First-principles data

the reaction Rh(C2H4)2(acac)* → Rh(CH3C(O)CHC(CH2)O)(C2H4)2* + H* on Rh(211) precovered with 7.9 O per nm², 1.78 nm² cell, acac: acetylacetonate / optB88-vdW//rev-vdW-DF2 (remark: the same calculation in rev-vdW-DF2 missed its lab check on clean surfaces' barriers; the surface itself rearranges; any barrier to entering the layer is left out) / saddle-point energy with respect to the gaseous reactant -0.31 eV
gaseous V(NH2)4, name: tetraamidovanadium / binary-encounter-Bethe (BEB) theory on G0W0 levels//ωB97X-D3(BJ) (remark: not checked against measurements) / Maxwellian electron-impact ionization rate coefficient at Te = 2 eV 7e-16 m³/s / Maxwellian electron-impact ionization rate coefficient at Te = 3 eV 4.7e-15 m³/s / Maxwellian electron-impact ionization rate coefficient at Te = 5 eV 2.6e-14 m³/s / Maxwellian electron-impact ionization rate coefficient at Te = 10 eV 1.2e-13 m³/s
amorphous ZnSnO3, reaction Sn-O + H2O → Sn-OH + H-O of one molecule with one Sn-O bond, at one 2.15 Å bond picked for a low transition state, with the attacked Sn bonded to 6 O, and the leaving O to 2 Sn and 1 Zn at angles of 102° and 103° to the bond / r2SCAN+rVV10 (remark: a learned potential made the glass; the attacked bond doesn't fully break) / calculated Γ-point band gap of the cell at the transition state 1.35 eV / calculated Eg(Γ) of the product cell 1.34 eV
InP (#216), Cu_i at the In-terminated core of the 30° Shockley partial, Burgers vector 1/6⟨112⟩, line along ⟨110⟩, glide plane (111), core structure: glide set, with its core atoms paired along the line, one defect per 16.7 Å of line / r2SCAN (remark: this method missed its lab check in Si; includes the potential of a charged line, which depends on the cell) / Eb to the dislocation (Eb > 0 attractive), EF − E_VBM = 0.56 eV 0.42 eV / Eb to the dislocation (Eb > 0 attractive), EF − E_VBM = 1.01 eV 0.42 eV
amorphous InGaZnO4, Ga atom (bonded to 5 O; 3.64 Å from the defect) at an O vacancy holding one H (charge -1; as H on metal; the missing O was bonded to 1 In, 2 Ga and 1 Zn; nearest metals Zn at 1.9 Å, Ga at 1.9 Å, In at 2.5 Å, Ga at 2.9 Å and Ga at 3.1 Å) / HSE06 on r2SCAN geometries (remark: such values missed their lab check; a learned potential made the glass; it may ionize in a larger cell; metals trap two of the electrons, and in HSE06 such forms are almost never as stable as charge +1; includes a lasting rearrangement of the glass) / C_Q (e²qQ/h) of ⁷¹Ga -6.2 MHz
wurtzite AlN (P63mc), Hf on Al's site next to Hf on Al's site, charge +1, spin 1/2, about Cs symmetry, nucleus: Al with 4 N at 1.88 to 1.90 Å, 5.34 Å from the atom with the most spin / HSE06 (remark: the isotropic part lacks core polarization) / isotropic ²⁷Al HFCC 12.0 MHz / axial part b of the aluminum-27 hyperfine interaction (A∥ = A_iso + 2b) 0.75 MHz
NiAl (#221), kink in a step parallel to the [1-11] direction on the (110) facet, kink on the unreconstructed (6 5 -2) vicinal surface (kink–kink distance 8.3 Å, terraces 7.7 Å wide), 0.5 Al atoms in excess of bulk and terrace stoichiometry, mean over Ni with coordination number 10 within 2.98 Å / PBEsol / z − z_bulk (z along the outward normal of the vicinal surface) -0.12 angstrom / mean bond strain with respect to the bulk crystal -2.0 % / centre of gravity of the occupied d states referenced to the Fermi energy -1.96 eV
N_O near the a-SiO2/a-InGaZnO4 interface, d = 0.8 Å from interface 1 into a-InGaZnO4, first shell 1 Ga / 1 In / 1 Si / HSE06 (remark: one site in one model) / total spin magnetic moment (q = -1) 0.00 μ_B / length of the shortest bond formed by the N atom, with Si, charge state -1 1.691 angstrom / IAO partial charge on N (charge state -1) -1.08 e
amorphous indium-zinc oxide (1:2 In:Zn), O atom (bonded to 2 In and 2 Zn; 3.86 Å from the defect) at an O vacancy (charge 0; the missing O was bonded to 2 In and 2 Zn; nearest metals Zn at 1.7 Å, In at 2.1 Å, In at 2.1 Å, Zn at 2.7 Å and Zn at 3.3 Å) / LAK on r2SCAN geometries (remark: such values missed their lab check; a learned potential made the glass; it may ionize in a larger cell) / ¹⁷O quadrupolar coupling constant C_Q 1.45 MHz
ZrF2 adsorbed on Al-terminated D023-ZrAl3(110) / optB88-vdW//rev-vdW-DF2 (remark: the same calculation in rev-vdW-DF2 missed its lab check) / formation energy relative to Zr(s), HF(g) and H2(g) -4.27 eV
wurtzite (B4) ZnO with a bare (10-10) surface, surface O atom (bonded to H and 3 Zn; level with the adsorbate-free surface's top heavy atom) beside the adsorbed product of the step MeOH → OMe* + H* (MeOH dissociates at a bond to H), θ = 0.75 nm⁻² / PBEsol ΔSCF on r2SCAN+rVV10 geometries (remark: the product may have lower forms) / O 1s core-level binding energy (CLBE, from the surface's pre-adsorption vacuum level, aligned to one measured peak) 537.50 eV / O 1s BE shift from the substrate signal 1.89 eV
oxygen-vacancy–hydrogen complex near the interface of a-Al2O3-capped β-Ga2O3(-201), 5.0 Å into the a-Al2O3 from interface 1 / HSE06 (remark: one site in one model; a lower structure may be missing; not checked against measurements) / binding energy (positive if bound) relative to a free H atom (Fermi level at the CBM of β-Ga2O3) 2.95 eV
clean TiN(100), one impact of a neutral 5 eV O atom, normal incidence, impact line 1.08 Å from a top N atom and 1.12 Å from a Ti atom 0.2 Å below the top, slab at 0 K / r2SCAN molecular dynamics (remark: the total energy wasn't well conserved; one trajectory, not a mean) / maximum recoil energy Er,max of Ti slab atoms 1.95 eV / maximum recoil energy Er,max of N slab atoms 1.75 eV
a single Co adatom at a close-packed step of fcc Co(100) / r2SCAN+rVV10 (remark: this method missed its lab check on metal adatoms) / adatom adsorption energy at the lower step edge, referenced to the isolated atom (negative if bound) -4.561 eV
rutile SnO2, W substitutional on Sn, charge +1, spin 1/2, about D2h symmetry, nucleus: O with 1 W at 1.99 Å and 2 Sn at 2.10 to 2.11 Å, 1.99 Å from the atom with the most spin, mean of 4 alike / PBEsol on HSE06 geometries (remark: sensitive to the k-mesh) / isotropic part of the ¹⁷O hyperfine tensor -1.20 MHz / electron–nuclear dipolar coupling constant T for ¹⁷O (A∥ = A_iso + 2T) -2.40 MHz / ¹⁷O quadrupolar coupling constant CQ 3.76 MHz / spin-up minus spin-down electron count in the atom's Voronoi cell 0.034 electrons
the reaction N2H4* → NH2NH* + H* on Ru(0001) precovered with 2.9 tmm per nm², 1.02 nm² cell, tmm: trimethylenemethane / RPBE//rev-vdW-DF2 (remark: the reactant is unbound in this method, so this means little) / reaction barrier measured from the adsorbed reactant 0.80 eV
a 6-atom Zn cluster on bare GaAs(110), lowest flat-lying form / r2SCAN+rVV10 (remark: the flat form isn't level) / minimum Zn-Zn interatomic distance in the cluster 2.43 angstrom / shortest distance to a surface Ga atom 2.45 angstrom / cluster net charge from Bader analysis 1.08 e / cluster net spin magnetic moment from Hirshfeld analysis 0.0 μ_B / cluster/support interaction energy with the isolated cluster kept at its adsorbed geometry (positive for attraction) 5.46 eV
clean AlSb (110), neutral Ga atom on Al's site, in-plane supercell area 1.61 nm² / rev-vdW-DF2//r2SCAN+rVV10 (remark: r2SCAN+rVV10 missed its lab check) / segregation energy from the 6th layer to the outermost layer, negative when segregation is favoured -0.19 eV / E_seg(6→2), negative = favourable 0.01 eV / segregation energy from the 6th to the 3rd atomic layer, negative if favorable -0.01 eV / segregation energy from the sixth to the fourth atomic layer, negative if favourable 0.00 eV
hydroxylated monoclinic HfO2(001), with 7.6 bridging OH per nm², after replacing 3.8 OH per nm² by Br, reaction OH(surface) + HBr(g) → Br(surface) + H2O(g), 1.05 nm² cell / RPBE//r2SCAN+rVV10 (remark: not checked against measurements) / mean ΔE_rxn from 1.9 nm⁻² up to this coverage 0.14 eV
a-In–Ga–Zn–O with cation ratio In:Ga:Zn = 1:4:1, O atom (bonded to 1 In, 2 Ga and 1 Zn; 2.69 Å from the defect) at an O vacancy holding two H (charge 0; as two H on metals; the missing O was bonded to 3 Ga and 1 Zn; nearest metals Ga at 1.7 Å, Ga at 2.0 Å, Ga at 2.4 Å, Zn at 2.7 Å and Ga at 3.5 Å) / r2SCAN (remark: such values missed their lab check; a learned potential made the glass; the sign means little, as η is near 1) / ¹⁷O quadrupolar coupling constant C_Q 2.48 MHz / EFG asymmetry parameter η 0.90
ordered Hf0.5Zr0.5O2 (#7), S substitutional on O, polar orthorhombic phase, Hf and Zr in alternate (001) planes, charge +3, spin 1/2, on the O site with 2 Hf and 1 Zr at a mean 2.11 Å, about C1 symmetry, nucleus: Zr with 7 O at 1.97 to 2.37 Å, 4.38 Å from the atom with the most spin / HSE06 (remark: this charge is never the stable one) / f-orbital spin population in the atom's PAW sphere 0.001 electrons
amorphous indium-zinc oxide (1:3 In:Zn), Zn atom (bonded to 4 O; 2.38 Å from the defect) at interstitial H (charge +1; as a hydroxyl; nearest metals Zn at 2.4 Å, Zn at 2.5 Å, Zn at 2.7 Å, In at 2.8 Å and Zn at 3.0 Å) / HSE06 on r2SCAN geometries (remark: such values missed their lab check; a learned potential made the glass) / ⁶⁷Zn quadrupole coupling constant (C_Q) 12.0 MHz
hydroxylated α-cristobalite SiO2(101) (single silanols, 4.9 OH/nm²), band of the rock of CH2 bonded to C and N (mixed with the rock of CH3 bonded to C; the 3rd highest in wavenumber of 3 such; 3 modes per cell) at the reacting site after the step O-H* + Hf(NEt2)4 → O-Hf(NEt2)3* + HNEt2, 1.6 nm² per periodic cell / r2SCAN+rVV10 (remark: not checked against measurements; the product may have lower forms) / per-cell infrared absorption intensity for light polarized normal to the surface 4.9 km/mol
La on Si's site near the interface of nitrided SiO2 on the polar faces of 4H-SiC, d = 2.9 Å into 4H-SiC, interface 1, 4H-SiC (0001) (Si face)/nitrided SiO2 / HISS (remark: one site in one model; shallow levels aren't counted) / favoured charge state with the Fermi energy at the 4H-SiC VBM 2 e / thermodynamically stable charge state with the Fermi level at the 4H-SiC CBM -1 e